Computed values

Within HSE06 hybrid DFT, Ni4Pd4Pt(100) [I4/mmm] (8.0-Å-thick slab) is found to have a density of states within about 0.2 eV of the Fermi level of 0.272 states/eV per atom, a spin polarisation near the Fermi level of -23.80 % and a largest spin moment on one atom of 1.428 μB.
TiLaGe [P4/nmm] was studied in HSE12s, where its density of states within about 0.2 eV of the Fermi level equals 0.533 states/eV per atom, its spin polarisation near the Fermi level equals -38.86 % and its largest spin moment on one atom equals 1.136 μB.
ZrSc2N3(10-10) [P-3m1] (11.0-Å-thick slab) was studied in optB88-vdW, where its density of states within about 0.2 eV of the Fermi level equals 0.257 states/eV per atom.
Within r2SCAN meta-GGA, NiLa3Si3(010) [Imm2] (10.8-Å-thick slab) is found to have a density of states within about 0.2 eV of the Fermi level of 0.942 states/eV per atom.
Pd3Sc2Mg(10-10) [P-3m1] (4.0-Å-thick slab) was studied in DFT (PBEsol), where its density of states within about 0.2 eV of the Fermi level equals 0.600 states/eV per atom.
Within BEEF-vdW, NiCaO3 [R-3c] is found to have a density of states within about 0.2 eV of the Fermi level of 0.523 states/eV per atom.
Within AM05, Au2CuTe4(110) [C2/m] (7.9-Å-thick slab) is found to have a density of states within about 0.2 eV of the Fermi level of 0.395 states/eV per atom.
Within DFT (PBEsol), Sc3O [P6322] is found to have a density of states within about 0.2 eV of the Fermi level of 1.413 states/eV per atom, a shear modulus (Hill average) of 52.30 GPa, a Young's modulus (Hill average) of 131.5 GPa, an elastic constant C11 of 157.2 GPa, an elastic constant C12 of 62.36 GPa and an elastic constant C13 of 50.48 GPa.
Within r2SCAN meta-GGA, the (110) surface of RuPt3 [P4/mmm] (9.7 Å film) (remark: doubtful) is found to have a density of states within about 0.2 eV of the Fermi level of 1.205 states/eV per atom.
A (110) film of Sc2Au3Ag (about 12 Å thick, with Cu for the outermost Ag) was studied in HSE06 hybrid DFT, where its density of states within about 0.2 eV of the Fermi level equals 0.449 states/eV per atom.
Within DFT-LDA, a (001) thin film of MoTa4 (t_film ≈ 8 Å, surface ∥ parent {100}_cubic, outermost Ta → Zr) is found to have a density of states within about 0.2 eV of the Fermi level of 1.060 states/eV per atom.
Within DFT (PBEsol), the (100) surface of SrPd2Ge2 [I4/mmm] (6.6 Å film) is found to have a density of states within about 0.2 eV of the Fermi level of 0.541 states/eV per atom.